Q: What does r2SCAN with half a core hole give for an O atom (neighbours Ga at 1.89 Å (which has 4 O), Zn at 1.92 Å (3 O), Zn at 2.06 Å (4 O), Zn at 2.29 Å (4 O); 2.72 Å from the defect) at an O vacancy (charge +2; the missing O was bonded to 1 Ga and 3 Zn; nearest metals Zn at 2.0 Å, Zn at 2.4 Å, Zn at 2.6 Å, Ga at 2.6 Å and Zn at 3.0 Å) in a-GaZnO (Ga:Zn = 1:5) (broadening width 1 eV, energies corrected to reproduce the experimental peak in ZnO) (remark: such values missed their lab check; a learned potential made the glass)?
A: The onset of the O K-edge absorption (where the cross-section reaches 0.25 Mb) is 532.04 eV, the centroid of the O K-edge absorption (over 528 to 548 eV) is 538.59 eV, the peak energy of the O K-edge absorption (1st of 3 peaks) is 534.8 eV, the peak energy of the O K-edge absorption (2nd of 3 peaks) is 537.3 eV and the peak energy of the O K-edge absorption (3rd of 3 peaks) is 543.1 eV.